DFT results

Q: What does optB88-vdW//rev-vdW-DF2 give for SiICH₂CHCH₂ adsorbed on Si-terminated PtSi(011) (axes b < a < c) (remark: the same calculation in rev-vdW-DF2 missed its lab check)?
A: The formation energy w.r.t. CH₄(g) + SiH₄(g) + HI(g) + H₂(g) is 0.19 eV.

Q: What does HISS give for a single water molecule incorporated molecularly or as two hydroxyl groups in amorphous indium gallium zinc oxide (In:Ga:Zn = 2:1:1) (at a site beside a void where it rests at charge 0 as two hydroxyls, with O bonded to Zn at 2.07 Å, In at 2.16 Å, In at 2.55 Å, and O bonded to Zn at 1.99 Å, In at 2.10 Å, Fermi level at the conduction band minimum, against water vapour) (remark: a learned potential made the glass; not checked against measurements, and a related check on crystals missed; without dispersion; one site in one model; includes a lasting rearrangement of the glass)?
A: The E^f (q = 0) is -1.22 eV.

Q: What does r2SCAN+rVV10//rev-vdW-DF2 give for B2 adsorbed on Si-terminated IrSi(011) (axes b < a < c) (remark: the same calculation in rev-vdW-DF2 missed its lab check)?
A: The energy of formation from BH₃(g) and H₂(g) is -1.23 eV.

Task: estimate the r2SCAN+rVV10//rev-vdW-DF2 result for cyclo[C(C)CCHCHCH] adsorbed on Ru(0001) (remark: the same calculation in rev-vdW-DF2 missed its lab check).
Answer: energy of formation from CH₄(g) and H₂(g) 6.76 eV

Q: What does DD-PBE0 give for Cl on O's site in amorphous In-Ga-Zn oxide (In:Ga:Zn = 2:3:1) (mean over sites, Fermi level at the conduction band minimum, against ½Cl2 and ½O2) (remark: a learned potential made the glass; not checked against measurements)?
A: The E^f (q = +1) is 2.59 eV.

Task: estimate the optB88-vdW//rev-vdW-DF2 result for Nb(CO)₄ surface species on a NbSi₂(10-12) slab with silicon termination (remark: the same calculation in rev-vdW-DF2 missed its lab check; the surface itself rearranges).
Answer: formation energy taking Nb(s), CH₄(g), H₂O(g) and H₂(g) as the reference states 5.29 eV

Q: What does optB88-vdW//rev-vdW-DF2 give for atomic O adsorbed on Rh(111) precovered with 6.0 CO per nm² (1.01 nm² cell) (remark: the same calculation in rev-vdW-DF2 missed its lab check on clean surfaces)?
A: The energy of formation from H₂O(g) and H₂(g) is 0.46 eV and the change in E_ads with respect to the pristine surface (positive = less strongly bound) is 0.31 eV.

Q: What does rev-vdW-DF2 give for B2 surface species on a RuAl(100) slab with aluminum termination (remark: this method missed its lab check)?
A: The energy of formation from BH₃(g) and H₂(g) is 0.01 eV.

Q: What does r2SCAN+rVV10//rev-vdW-DF2 give for Mo* on Mo(110) in the presence of 10.7 preadsorbed F* per nm² (slab area 1.12 × 10⁻¹⁴ cm² per cell) (remark: the same calculation in rev-vdW-DF2 missed its lab check on clean surfaces; the layer rearranges into a higher form than its reference, and a lower one may exist; the layer has a lower arrangement that the search missed)?
A: The formation energy, Mo(s) reference is 1.73 eV and the change in E_ads with respect to the pristine surface (positive = less strongly bound) is 0.56 eV.

Q: What does rev-vdW-DF2 give for C2 on the Si-terminated (111) surface of CoSi₂ precovered with 8.1 O/nm² (slab area 1.12 × 10⁻¹⁴ cm² per cell) (remark: this method missed its lab check on clean surfaces; the surface itself rearranges; the layer rearranges into a lower form than its reference; an adsorbed state may be short-lived; the layer has a lower arrangement that the search missed; the search may have missed a lower arrangement of the layer; may include a further rebuilding of the surface)?
A: The energy of formation from CH₄(g) and H₂(g) is 3.80 eV and the change in E_ads with respect to the pristine surface (positive = less strongly bound) is -0.31 eV.

Q: What does RPBE//rev-vdW-DF2 give for Co/Si-terminated CoSi(100) with adsorbed NH (remark: the same calculation in rev-vdW-DF2 missed its lab check)?
A: The energy of formation from NH₃(g) and H₂(g) is 0.37 eV.

Task: estimate the HISS result for H_i close to the Si(110)–SiO₂ boundary (0.1 Å into the Si from interface 2, bonded to 2 Si at charge +1, bonded to 1 Si at charge -1, Fermi level at the VBM of Si, against H2 molecules) (remark: one site in one model; not checked against measurements).
Answer: defect formation energy E_f for q = 0 1.51 eV and defect formation energy E_f for q = -1 2.35 eV

Task: estimate the RPBE//rev-vdW-DF2 result for Al/Ni-terminated NiAl(110) with adsorbed CH₃C(CH)NH₂ (remark: the same calculation in rev-vdW-DF2 missed its lab check).
Answer: formation energy (gas-phase references: CH₄, NH₃, H₂) 4.21 eV

Q: What does rev-vdW-DF2 give for CH₃C(O)CHC(CH₂)O adsorbed on the ScSi (010) face terminated by scandium and silicon (c axis shortest, b axis longest) (remark: this method missed its lab check; the program warned about an electronic state)?
A: The formation energy (gas-phase references: CH₄, H₂O, H₂) is 2.08 eV.

Q: What does optB88-vdW//rev-vdW-DF2 give for Ta(CO)₄ surface species on a TaSi₂(10-12) slab with silicon termination (remark: the same calculation in rev-vdW-DF2 missed its lab check; the surface itself rearranges)?
A: The formation energy taking Ta(s), CH₄(g), H₂O(g) and H₂(g) as the reference states is 5.64 eV.

Task: estimate the DD-PBE0 result for an interstitial O2 molecule in amorphous In-Ga-Zn oxide (In:Ga:Zn = 5:1:6) (at a site beside a void where it rests at charge 0 as a triplet O2 molecule, with O bonded to no metal, and O bonded to no metal, Fermi level at the conduction band minimum, against O2 gas) (remark: a learned potential made the glass; not checked against measurements, and a related check on crystals missed; without dispersion; one site in one model).
Answer: E^f (q = 0) 0.78 eV, E^f (q = -1) -0.24 eV and E^f (q = -2) -0.28 eV

Task: estimate the DD-PBE0 result for fluorine interstitial in low-density a-InGaZnO₄ with a density of 5.24 g cm⁻³ (fluoride site at q = -1, bond lengths F–Ga 2.00 Å and F–In 2.13 Å, E_F at the CBM, referenced to ½F₂) (remark: a learned potential made the glass; not checked against measurements; one site in one model).
Answer: E^f (q = -1) -4.05 eV

Q: What does HSE give for interstitial H near the interface of Si2N2O on Si(001) (4.5 Å into the amorphous Si2N2O from interface 2, bonded to 1 N at charge +1, bonded to 2 Si at charge -1, Fermi level at the VBM of Si, against H2 molecules) (remark: one site in one model; its depth differs with its charge; not checked against measurements)?
A: The defect formation energy E_f for q = +1 is -1.40 eV.

Q: What does HSE give for V_Si near the interface of Si₀.₇₅Ge₀.₂₅ grown pseudomorphically on Si(001) (3.4 Å into the Si from interface 1, at a site bonded to 4 Si, Fermi level at the VBM of Si0.75Ge0.25, against Si) (remark: one site in one model; not checked against measurements)?
A: The defect formation energy E_f for q = +2 is 4.50 eV, the defect formation energy E_f for q = +1 is 4.34 eV, the defect formation energy E_f for q = -1 is 4.70 eV and the defect formation energy E_f for q = -2 is 5.31 eV.

Task: estimate the HISS result for interstitial O in amorphous In-Zn-O with an In/Zn atomic ratio of 1/3 (at a site where it rests at charge 0 as a peroxide ion, with O bonded to Zn at 2.08 Å, In at 2.27 Å, and O bonded to Zn at 2.02 Å, Zn at 2.02 Å, Zn at 2.05 Å, Fermi level at the conduction band minimum, against ½O2) (remark: a learned potential made the glass; not checked against measurements, and a related check on crystals missed; one site in one model).
Answer: E^f (q = 0) 0.93 eV

Task: estimate the r2SCAN+rVV10//rev-vdW-DF2 result for CH₃CO adsorbed at the Ru/Si-terminated (110) face of CsCl-type RuSi (remark: the same calculation in rev-vdW-DF2 missed its lab check).
Answer: formation energy (gas-phase references: CH₄, H₂O, H₂) 2.16 eV

Q: What does rev-vdW-DF2 give for a CH₃N surface species on NiSi(010) with Ni and Si in the outermost layer (axis lengths b < a < c) (remark: this method missed its lab check)?
A: The formation energy (gas-phase references: CH₄, NH₃, H₂) is -0.03 eV.

Task: estimate the HSE result for an N vacancy near the Si₃N₄/polar-Al₀.₂₅Ga₀.₇₅N interfaces (interface 2, Al₀.₂₅Ga₀.₇₅N (000-1) (N face)/amorphous Si₃N₄, d = 5.3 Å into the Si₃N₄, site bonded to 3 Si atoms, Fermi level at the VBM of Al₀.₂₅Ga₀.₇₅N, against N₂ molecules) (remark: one site in one model; a lower state of another sort isn't counted; not checked against measurements).
Answer: defect formation energy E_f for q = 0 2.94 eV

Task: estimate the HISS result for N_O in amorphous In-Ga-Zn-O (In:Ga:Zn = 2:1:2) (fourfold O site in the pristine host with Ga at 1.82 Å and In at 2.17, 2.27 and 2.31 Å, E_F = E_C, ½N₂ and ½O₂ as references) (remark: a learned potential made the glass; not checked against measurements, and a related check on crystals missed; a single hole may be bound too weakly; one site in one model).
Answer: E^f (q = 0) 4.95 eV

Q: What does RPBE//rev-vdW-DF2 give for atomic N adsorbed on Ir(111) (remark: the same calculation in rev-vdW-DF2 missed its lab check)?
A: The energy of formation from NH₃(g) and H₂(g) is 0.91 eV.

Q: What does HSE06 (relaxed in HSE06) give for amorphous indium gallium zinc oxide (In:Ga:Zn = 3:1:1 in atomic ratio) with interstitial oxygen (at a site where it rests at charge 0 as a peroxide ion, with O bonded to Zn at 1.96 Å, In at 2.22 Å, In at 2.26 Å, and O bonded to Ga at 2.03 Å, Zn at 2.05 Å, In at 2.59 Å, Fermi level at the conduction band minimum, against ½O2) (remark: a learned potential made the glass; not checked against measurements, and a related check on crystals missed; one site in one model)?
A: The E^f (q = 0) is 0.96 eV and the E^f (q = -2) is -0.81 eV.

Task: estimate the r²SCAN result for substitutional Cl on the O site in amorphous In-Ga-O (In:Ga = 1:1) (O site, originally CN = 3 with r(O–Ga) = 1.84, 1.86 Å and r(O–In) = 2.08 Å, E_C − E_F = 0, w.r.t. ½Cl₂ and ½O₂) (remark: a learned potential made the glass; not checked against measurements; one site in one model; in a larger cell the conduction band may take its electrons; the ion has left its site, so it's more like an interstitial near a neutral vacancy).
Answer: E^f (q = -1) 4.24 eV

Q: What does HSE give for an O vacancy near the interface of amorphous HfO2 on amorphous InGaZn4O7 (1.8 Å into the amorphous HfO2 from interface 2, at a site bonded to 3 Hf, Fermi level at the VBM of amorphous InGaZn4O7, against O2 molecules) (remark: one site in one model; the defect moves or rebonds away from this site; a lower structure may be missing; not checked against measurements)?
A: The defect formation energy E_f for q = +2 is -2.82 eV.

Q: What does rev-vdW-DF2 give for Ta(HBr)(NH₂)Br₃ on N-terminated ε-TaN(10-11) (remark: this method missed its lab check)?
A: The formation energy taking Ta(s), HBr(g), NH₃(g) and H₂(g) as the reference states is -7.20 eV.

Task: estimate the HSE06 (relaxed in HSE06) result for a substitutional fluorine impurity (F_O) in amorphous Ga₂O₃ (site: O, original coordination: 3 Ga (1.86, 1.89, 1.96 Å), Fermi level: CBM, reference states: ½F₂ and ½O₂) (remark: a learned potential made the glass; not checked against measurements; one site in one model; includes a lasting rearrangement of the glass).
Answer: E^f (q = -1) 0.50 eV

Task: estimate the HISS result for interstitial H near the interface of SiO₂ with the ±c faces of 4H-SiC (0.6 Å into the amorphous SiO2 from interface 1, the Si face, (0001), of 4H-SiC against SiO2, bonded to 1 Si at charge +1, bonded to 1 Si at charge -1, Fermi level at the VBM of 4H-SiC, against H2 molecules) (remark: one site in one model; not checked against measurements).
Answer: defect formation energy E_f for q = +1 -1.86 eV, defect formation energy E_f for q = 0 -0.22 eV and defect formation energy E_f for q = -1 2.55 eV

Task: estimate the optB88-vdW//rev-vdW-DF2 result for Mo((CH3)3CN) adsorbed on Mo/Si-terminated tetragonal MoSi2(110) (remark: the same calculation in rev-vdW-DF2 missed its lab check).
Answer: formation energy taking Mo(s), CH₄(g), NH₃(g) and H₂(g) as the reference states 3.14 eV